We ran r2SCAN meta-GGA on fluorine incorporated in place of oxygen in an amorphous Ga-Zn-O network (Ga-to-Zn ratio of 1 to 5) (at an O site originally bonded to Ga at 1.80 Å, Ga at 1.82 Å, Zn at 1.96 Å, Fermi level at the conduction band minimum, against ½F2 and ½O2) (remark: a learned potential made the glass; not checked against measurements; one site in one model; a lower form of another sort isn't counted) and found that its ΔEf (charge +1) is -0.05 eV.
We ran r2SCAN meta-GGA on oxygen in an interstitial position (Oᵢ) in gallium monophosphide (GaP) (neutral) and found that its nearest-neighbor O–P distance is 1.57 angstrom, its nearest-neighbor O–Ga distance is 1.84 angstrom, its distance between O and its 2nd closest neighboring Ga atom is 2.75 angstrom, its distance between O and its 2nd closest neighboring P atom is 3.01 angstrom and its separation between oxygen and its 3rd closest neighbouring phosphorus atom is 3.08 angstrom.
When the aqueous cleavage of the Si-O bond of Si(OH)3-OSn(OH)3 (a cluster model of a silicate of Sn) by F⁻ (3 further explicit waters, etchant at 1 mol/L, associative path) is calculated with LC-ωPBE-D3(BJ)/SMD//B3LYP-D4 (remark: this method missed its lab check; the change with temperature is unreliable; the metal has fewer neighbors than in many solids, so may react far more easily than its film; the metal may hold too few waters; forms with a further bridge, which can be much lower, were left out), the lg(k/s⁻¹) per bond from Eyring theory at 80 °C and c(etchant) = 1 mol/L is 3.7.
When gaseous Rh(EtCp)(cod) (name: (1,5-cyclooctadiene)(ethylcyclopentadienyl)rhodium) is calculated with PBE0-D3(BJ)//ωB97X-D3(BJ) (remark: not checked against measurements), the ionization energy without geometry relaxation is 6.75 eV and the adiabatic ionisation energy is 6.35 eV.
When monoclinic (P21/c) ZrO2 with Y on 6.25% of the cation sites and compensating vacancies on 1.56% of the O sites (clamped to the polar phase's (001) plane at +1% biaxial strain, in its own lowest orientation, one quasi-random Zr30Y2O63 cell) is calculated with DFT-LDA (remark: not checked against measurements), the ΔE relative to the polar Pca2_1 film is -30.2 meV per formula unit.
When tungsten in an interstitial position (Wᵢ) in bixbyite yttrium sesquioxide is calculated with r2SCAN with HSE06 band edges (remark: a lower state may be missing; spin-orbit coupling matters here, and is left out; less sure for a partly filled d or f shell; the host's gap may be too narrow), the (0/+) thermodynamic transition level above the valence band edge is 4.24 eV and the (0/+) thermodynamic transition level below the conduction band edge is 1.41 eV.
We ran transition-state theory on optB88-vdW//r2SCAN+rVV10 on the reaction Ru(PhEt)(Et-chd) → Ru(PhEt)* + Et-chd* (Ru(PhEt)(Et-chd) = (1-ethyl-1,4-cyclohexadiene)(ethylbenzene)ruthenium) at a full inhibitor layer of butanethiol (bound by BuSH → C4H9S* + ½ H2; 5.6 per nm²) on bare TiN(100) (1.78 nm² cell, gas at 10 Pa) (remark: not checked against measurements; from a constrained structure, not a true saddle; its electronic state is in doubt; the final products' energy is unknown; the inhibitors move aside, over an unknown barrier; the reference layer relaxed to a lower form; with estimated vibrations) and found that its log10(r_net / s⁻¹) per site at 150 °C, competing reactions neglected is -95.7, its log10(r_net / s⁻¹) per site at 250 °C, competing reactions neglected is -77.6 and its log10(r_net / s⁻¹) per site at 350 °C, competing reactions neglected is -65.4.
When the reaction O-H* + MoCl5 → O-MoCl4* + HCl at a full inhibitor layer of acetylacetone (enol) (bound by Hacac + OH* → C5H7O2* + H2O; 3.0 per nm²) on hydroxylated m-ZrO₂(-111) surface (4.5 bridging OH/nm²) (1.33 nm² cell) is calculated with r2SCAN+rVV10 (remark: not checked against measurements; an unconfirmed saddle), the energy of the transition state with respect to the separated reactants is 1.15 eV and the inhibitor-induced shift in transition-state energy (inhibited minus uninhibited surface, each at its best site) is 3.24 eV.
We ran r2SCAN with HSE06 band edges + a polaron self-interaction correction on Be on Mg's site in MgO (Fm-3m) and found that its ZPL of the conduction-band-to-defect transition (initial charge state +1) is 5.58 eV, its reorganization energy for electron capture by the q = +1 defect is 1.14 eV, its average phonon energy for electron capture in charge state +1 is 73 meV, its Huang–Rhys factor (lower bound) for electron capture in the +1 charge state is 15.6, its classical energy barrier to non-radiative electron capture by the defect in charge state +1 is 4.33 eV and its PL band width W(300 K) for electron capture by the +1 state is 0.72 eV.
When the reaction MoO2Cl2 → MoO2Cl* + Cl* at a full inhibitor layer of butylphosphonic acid (bound by BuPO3H2 → PC4H10O3* + ½ H2; 5.9 per nm²), less one molecule per cell, on bare (110) face of molybdenum (1.54 nm² cell) is calculated with r2SCAN+rVV10 (remark: not checked against measurements; the reference layer relaxed to a lower form; the top may be a constrained point on the way into the layer), the energy of the transition state with respect to the separated reactants is 0.23 eV.
When HBr adsorbed on hydroxylated β-Ga2O3(010), with 5.8 terminal OH and 5.8 bridging OH per nm² (coverage 0.73 per nm², intact) is calculated with RPBE-D3//r2SCAN+rVV10 (remark: not checked against measurements; at best metastable, as a reacted form is lower in r2SCAN+rVV10), the adsorbate binding energy Eb (more negative = stronger binding) is -0.33 eV.
When the gas-phase reaction SbEt2 → SbEt + Et is calculated with a collision-limit estimate on ωB97M-V//PBE0-D3(BJ) (remark: not checked against measurements), the log10 of the upper limit to the high-pressure-limit rate constant (s⁻¹) at 200 °C is -3.6, the log10 of the upper limit to the high-pressure-limit rate constant (s⁻¹) at 300 °C is 0.4 and the log10 of the upper limit to the high-pressure-limit rate constant (s⁻¹) at 400 °C is 3.3.
We ran a collision-limit estimate on ωB97M-V//PBE0-D3(BJ) on the gas-phase reaction ZnCl(OSiH3) → ZnCl + OSiH3 (remark: not checked against measurements) and found that its log10 of the upper limit to the high-pressure-limit rate constant (s⁻¹) at 200 °C is -28.8, its log10 of the upper limit to the high-pressure-limit rate constant (s⁻¹) at 300 °C is -20.7 and its log10 of the upper limit to the high-pressure-limit rate constant (s⁻¹) at 400 °C is -14.9.
We ran HSE06 on r2SCAN geometries on InGaZnO₄ in the R3m structure with 11.1% Zr occupancy of the In positions (dopant density 1.4×10²¹ cm⁻³) (crystal with Ga and Zn in separate layers, periodic array of neutral dopants, at the undoped r2SCAN lattice, no spin-orbit coupling) (remark: this method missed its lab check) and found that its Fermi energy referenced to the VBM is 4.251 eV, its absorption-edge blueshift is 1.269 eV, its m*e,opt is 0.457 m0 and its ωp (unscreened) is 2.03 eV.
When a Si atom (bonded to 3 Si at 2.34 to 2.37 Å; 0.0 Å from the defect's centre; 0.3 Å into the Si from the interface) at a Si dangling bond (backed by three Si, a model of the Pb1 centre) (charge -1; 0.3 Å into the Si from the interface) in a stack of nitrided SiO2 on Si(001) is calculated with PBEsol ΔSCF on HSE06 geometries (remark: atoms' shifts narrowly missed their lab check; one small model of the interface; the frozen core made Si's shifts 12% too large in test molecules), the Si 2p binding energy shift with respect to the same atom without the defect is -1.44 eV, the initial-state Si 2p binding energy shift relative to the same atom in the defect-free structure is -1.18 eV and the final-state (screening) contribution to the Si 2p binding energy shift relative to the same atom in the defect-free structure is -0.26 eV.
We ran DFT (PBEsol) on gold substituting for nickel (Au_Ni) in CaF2-type nickel disilicide (remark: not checked against measurements) and found that its one third of the trace of the isotropic elastic dipole tensor, Tr(P)/3 (positive if the defect expands the lattice) is 14.5 eV.
When F-atom loss on electron ionization of gaseous C₂F₅COF (products: CF₃CF₂CO⁺ + F + 2 e⁻) (parent molecule: pentafluoropropionyl fluoride) is calculated with B2GP-PLYP-D3(BJ)//ωB97X-D3(BJ) (remark: this method's mean absolute error is over its lab check's limit), the thermochemical threshold Eth(0 K) is 13.49 eV.
When the aqueous equilibrium [Ir(OH)5(H2O)]²⁻ ⇌ [Ir(OH)6]³⁻ + H⁺ is calculated with ωB97M-V/C-PCM//B3LYP-D4 with no outer waters and a literature proton hydration energy (remark: the same calculation in ωB97M-V/SMD missed its lab check), the pKa (25 °C) is 21.8.
We ran r2SCAN+rVV10 on Yb-doped wurtzite GaN with Yb on 4.17% of cation sites (stress-free, one quasi-random Ga46Yb2N48 cell) (remark: this method missed its lab check) and found that its high-frequency dielectric constant perpendicular to the c axis is 5.46 and its high-frequency dielectric constant parallel to the c axis is 5.61.
We ran r2SCAN-D4/SMD//B3LYP-D4 with no outer waters on the aqueous conversion of [ZrCl(H2O)7]³⁺ (dodecahedral, singlet) to [ZrCl(H2O)6]³⁺ (capped trigonal prismatic, singlet) (balanced by liquid water) (remark: not checked against measurements) and found that its standard Gibbs energy difference (products − reactants) at 25 °C is 14.1 kJ mol⁻¹.
When an inhibitor layer of CF3C2H4SH (bound by CF3C2H4SH + OH* → C3H4SF3* + H2O) on amorphous SiO2 with 4.1 OH per nm² (1.45 nm² cell) is calculated with optB88-vdW//r2SCAN+rVV10 (remark: r2SCAN+rVV10 missed its lab check on layers' densities and losses; one patch of a glass that a learned potential made; the full layer is unfavourable at 200 °C and 100 Pa; the slab has a lower form; this layer may not form), the saturation coverage, until sites run out or further molecules gain over 0.6 eV less than the first is 3.4 molecules per nm².
When chromium substituting for aluminum (Cr_Al) in alpha-aluminum(III) oxide (R-3c, No. 167) (charge 0, spin 3/2, about C3 symmetry, nucleus: Al with 6 O at 1.85 to 1.99 Å, 2.64 Å from the atom with the most spin) is calculated with DD-PBE0 on HSE06 geometries (remark: the isotropic part lacks core polarization), the a_iso(²⁷Al) is 0.38 MHz and the axial hyperfine coupling constant b of ²⁷Al with A∥ = a + 2b is 0.97 MHz.
When the band of the rock of CH3 bonded to Si (mixed with the antisymmetric Si-C stretch of CH3 bonded to Si; the 3rd highest in wavenumber of 3 such; 3 modes per cell) at the reacting site after the step O-H* + SiMe3(NMe2) → O-SiMe3* + HNMe2 on hydroxylated monoclinic HfO2(-111), with 2.3 terminal OH and 2.3 bridging OH per nm² (1.3 nm² cell) is calculated with DFT (PBEsol) (remark: not checked against measurements; the product may have lower forms), the IR intensity per cell with the field normal to the surface is 0.5 km/mol.
When the reaction GeH4(g) → GeH3* + H* (dissociative adsorption) at the two atoms of one dimer (bare Si and bare Si) on clean Si(001)-(2×1) surface with one As substituted just below the reaction site (2.36 nm² cell) is calculated with HSE06-D3(BJ)//r2SCAN+rVV10 (remark: not checked against measurements; its electronic state is in doubt), the energy of adsorption before reaction, with negative values for bound states is -0.53 eV and the energy change on going from the separated reactants to the product is -2.23 eV.